Simulation summary

bare tungsten(110) versus amorphous SiO2, OH coverage 4.1 nm⁻², initial uptake of tricarbonyl(trimethylenemethane)ruthenium after the inhibitor (dimethylamino)trimethylsilane (100 Pa; a layer with a one-molecule gap in each cell wherever it stays), precursor pressure of 10 Pa by transition-state theory on rev-vdW-DF2//r²SCAN+rVV10 (no better than guessing on published processes) (remark: this method missed its lab check on sticking probabilities; first steps on ideal surfaces, not a film's selectivity; one patch of a glass that a learned potential made; the limits are for a further step that takes 1 s or no time; the reference surface relaxed to a lower form; the slab has a lower form; this approach missed its lab check on selectivity; uptake on SiO2 is rough; uptake on W(110) may be too high) → lower limit of log10 of the uptake-rate ratio W(110)/SiO2 at 250 °C 16.8, upper limit of the log10 uptake-rate ratio W(110)/SiO2 at 250 °C 19.3